r²SCAN on r²SCAN+rVV10 geometries run on bare Ru(0001), reacted WOCl4 (split into Cl3OW (on Ru) and Cl (on Ru)), coverage 0.99 per nm² (remark: other products may be lower) finished: Φ (with adsorbate) = 5.13 eV
r²SCAN on r²SCAN+rVV10 geometries run on O(2×1)/Mo(110) with threefold-hollow adsorption at θ_O = 0.5, intact adsorbed TaCl5, adsorbate coverage of 0.89 per nm² (remark: at best metastable, as a reacted form is lower) finished: Φ (with adsorbate) = 5.04 eV
r²SCAN on r²SCAN+rVV10 geometries run on Ir(111)-(2×2)-O (θ = 1/4, fcc sites), adsorbed atomic Cl, adsorbate coverage of 0.98 per nm² finished: Φ (with adsorbate) = 6.03 eV